Simulation summary

r²SCAN run on BaPdZnSb2 (110) surface (space group P4/nmm), 4.8 Å thin film finished: calculated energy gap = 0.00 eV
r²SCAN run on Ga6As4PSb (space group P1) finished: calculated energy gap = 0.39 eV
HSE06 run on Cs2PtNiH6 (space group P-3m1) finished: calculated energy gap = 0.41 eV
HSE06 run on Sr3Al2Sn2 (100) surface (space group Immm), 8.9 Å thin film finished: calculated energy gap = 0.00 eV
r²SCAN run on lautite (CuAsS) (space group Pnma) finished: calculated energy gap = 0.00 eV
HISS run on Hg3STe2 (010) surface (space group Cmc21), 11.5 Å thin film finished: calculated energy gap = 1.37 eV
HSE06 run on CoSn4 (100) surface (space group P4/nbm), 6.2 Å thin film finished: calculated energy gap = 0.00 eV
HSE06 run on LaScRhSi2 (space group I-4m2) finished: calculated energy gap = 0.00 eV
HSE06 run on Mg3Y3Pd2Au (10-10) surface (space group P-62m), 12.9 Å thin film finished: calculated energy gap = 0.00 eV
r²SCAN+rVV10 run on Cd3Zn3Te2S2Se2 (space group Cm) finished: calculated energy gap = 0.77 eV
HSEsol run on Nb2CuCS2 (space group P3m1), (11-20) surface, 5.0 Å film finished: calculated energy gap = 0.00 eV
PBEsol run on V4Pt5Au (101) surface (space group P4/mmm), 10.7 Å thin film finished: calculated energy gap = 0.00 eV
HSE06 run on HgSbAs (11-20) surface (space group P3m1), 9.9 Å thin film finished: calculated energy gap = 0.75 eV
HSE06 run on ScPtIn2 (100) surface (space group I4/mmm), 6.7 Å thin film finished: calculated energy gap = 0.00 eV
HSE12 run on Nb3Mo3PbGe (space group R3) finished: calculated energy gap = 0.00 eV
HSEsol run on Cd4HgSe5 (space group R3m) finished: calculated energy gap = 0.82 eV
r²SCAN run on Mg3RuPd2InGe2 (space group Amm2) finished: calculated energy gap = 0.00 eV
HSE06 run on Pd4Au3Sn2 (space group C2/m), (001) surface, 8.4 Å film finished: calculated energy gap = 0.00 eV
HSE06 run on ScPt, thin film exposing the (110) face, ~14 Å thick, outermost Pt replaced by Ir finished: calculated energy gap = 0.00 eV
r²SCAN run on B20 chromium monogermanide (001) surface, 9.4 Å thin film (remark: doubtful) finished: calculated energy gap = 0.00 eV
PBEsol+D3 run on In4PAs3 (space group Pmn21) finished: calculated energy gap = 0.00 eV
r²SCAN+D4 run on LiBeAs (space group P63mc), (11-20) surface, 5.8 Å film finished: calculated energy gap = 0.84 eV
PBEsol run on PdCu5Zn6 (010) surface (space group Cmmm), 17.2 Å thin film finished: calculated energy gap = 0.00 eV
HSE06 run on Mn2AuN (11-20) surface (space group R-3m), 7.2 Å thin film finished: calculated energy gap = 0.00 eV